According to DFT-r2SCAN, ReP2O7 (P-1) has an average electron effective mass of 4.20 mₑ.

At the r2SCAN+U level, rhombohedral MnNi3Mg3O8 (#166) shows an average electron effective mass of 2.40 mₑ.

At the DFT-r2SCAN level, tetragonal Ti2Sm2O5S2 (#139) shows an average electron effective mass of 0.92 mₑ.

According to r2SCAN+U, monoclinic RuCrCa2O6 (#12) has an average electron effective mass of 1.30 mₑ.

At the r2SCAN+rVV10 level, monoclinic BaTeSe3 (#11) shows an average electron effective mass of 0.36 mₑ.

According to r2SCAN+U, monoclinic Co3BiO8 (#12) has an average electron effective mass of 1.40 mₑ.

At the DFT-r2SCAN level, rhombohedral SnAl2MgO6 (#146) shows an average electron effective mass of 0.41 mₑ.

According to r2SCAN+rVV10, Li2(OH)Cl (P4mm) has an average electron effective mass of 0.51 mₑ.

According to DFT-r2SCAN, monoclinic SrZrAs2O8 (#12) has an average electron effective mass of 1.10 mₑ.

At the DFT-r2SCAN level, olivine-type ScLiSiO4 shows an average electron effective mass of 3.80 mₑ.

According to r2SCAN+rVV10, triclinic C13H14ClN5 (#2) has an average electron effective mass of 13.00 mₑ.

According to r2SCAN+rVV10, triclinic C16H15ClN4O2 (#2) has an average electron effective mass of 7.70 mₑ.

According to r2SCAN+rVV10, CdSnBr4 (C2/m) has an average electron effective mass of 0.58 mₑ.

At the DFT-r2SCAN level, NaIn(TeO3)2 (Pbca) shows an average electron effective mass of 1.20 mₑ.

According to r2SCAN+U+rVV10, C14H28CoN2O12 (P-1) has an average electron effective mass of 9.20 mₑ.

According to r2SCAN+U, monoclinic MnNa2F5 (#14) has an average electron effective mass of 50.00 mₑ.

At the DFT-r2SCAN level, alpha-BaZrP2O8 shows an average electron effective mass of 2.40 mₑ.

At the DFT-r2SCAN level, monoclinic ScBiO3 (#14) shows an average electron effective mass of 0.64 mₑ.

At the DFT-r2SCAN level, triclinic Mg4Sb2O9 (#2) shows an average electron effective mass of 0.45 mₑ.

At the r2SCAN+rVV10 level, orthorhombic CaTl2RbCl5 (#71) shows an average electron effective mass of 1.50 mₑ.

According to r2SCAN+U, trigonal MoSrLiF6 (#149) has an average electron effective mass of 0.60 mₑ.

According to r2SCAN+rVV10, monoclinic HfCe2Cs2Se6 (#12) has an average electron effective mass of 1.10 mₑ.

At the DFT-r2SCAN level, tetragonal In2ZnGeN4 (#121) shows an average electron effective mass of 0.10 mₑ.

At the DFT-r2SCAN level, orthorhombic Bi2O6Se (#68) shows an average electron effective mass of 0.50 mₑ.